First-principles data

Sc3Ga4Ge2 (space group P-62m, No. 189)
functional: GGA-PBEsol
remark: without LO-TO splitting
highest-frequency Γ mode without LO–TO splitting: 255 cm-1

ZrAgAl (space group P6_3/mmc, No. 194)
functional: EAM (force field)
remark: doubtful: it relaxed to a cell whose proportions differ from the given one's by over 8%; without LO-TO splitting
highest-frequency Γ mode without LO–TO splitting: 243 cm-1

Au2Cu3Al2 (space group C2/m, No. 12)
functional: PET-OMAD-S (machine-learned potential)
remark: without LO-TO splitting
highest-frequency Γ mode without LO–TO splitting: 335 cm-1

TaW2Mo8 (space group C2/m)
functional: GGA-PBEsol
remark: without LO-TO splitting
highest-frequency Γ mode without LO–TO splitting: 261 cm-1